Calculated properties

At the HISS level, an As-vacancy defect close to the Al2O3-on-GaAs(001) interface (GaAs termination: Ga) (4.7 Å into the GaAs from interface 1, the upper cation-terminated (001) face of GaAs against Al2O3, at a site bonded to 4 Ga) (remark: one site in one model; a metastable level in HSE06; the same calculation in HSE06 missed its lab check) shows a +2/+1 trap level above the GaAs valence band edge of 0.05 eV, a +1/0 trap level above the GaAs valence band edge of 0.97 eV and a 0/-1 trap level above the GaAs valence band edge of 0.94 eV.
According to r2SCAN meta-GGA, an As vacancy near the interface of pseudomorphic Al0.25Ga0.75As on GaAs(001) (7.8 Å into the Al0.25Ga0.75As from interface 2, at a site bonded to 1 Al + 3 Ga) (remark: one site in one model; one charge is only metastable; the same calculation in HSE06 missed its lab check) has a +3/+2 trap level above the GaAs valence band edge of -0.23 eV, a +3/+1 trap level above the GaAs valence band edge of -0.35 eV and a +2/+1 trap level above the GaAs valence band edge of -0.47 eV.
At the HSE06 hybrid DFT level, a Ga vacancy near the interface of HfO2 on GaAs(110) (5.0 Å into the GaAs from interface 2, the lower (110) face of GaAs against HfO2, at a site bonded to 4 As) (remark: one site in one model; a metastable level; the defect moves or rebonds away from this site; this method missed its lab check) shows a +3/+2 trap level above the GaAs valence band edge of 0.22 eV, a conduction band minimum of GaAs minus the (+3/+2) charge transition level of 1.03 eV, a thermodynamic transition level ε(+3/+2) relative to the valence band maximum of amorphous HfO2 of 3.38 eV, a conduction band minimum of amorphous HfO2 minus the (+3/+2) charge transition level of 2.17 eV, a +1/0 trap level above the GaAs valence band edge of 0.82 eV and a conduction band minimum of GaAs minus the (+1/0) charge transition level of 0.43 eV.
At the HISS level, an interstitial H atom near the interface of In0.5Ga0.5P strained in-plane to GaAs(001) (0.4 Å into the GaAs from interface 1, bonded to 1 P at charge +1, bonded to 1 Ga at charge -1) (remark: one site in one model; its depth differs with its charge; the same calculation in HSE06 missed its lab check) shows a +1/-1 trap level above the GaAs valence band edge of 1.08 eV.